Calculated properties

Crystal	Symmetry	Functional	Heat of formation [eV per atom]	measured
Zr₃BeAlC₄	#160	r2SCAN+rVV10	-0.78	-
MoO2F	P4/mmm	r2SCAN+U	-2.13	-
PbBiFeTiO6	R3	r2SCAN+U	-2.02	-
Pr₂CdSn₄	#62	r2SCAN	-0.55	-
KDP-type ammonium dihydrogen arsenate	-	r2SCAN	-0.93	formation enthalpy -1059.8 kJ/mol (single crystal, 298.15 K)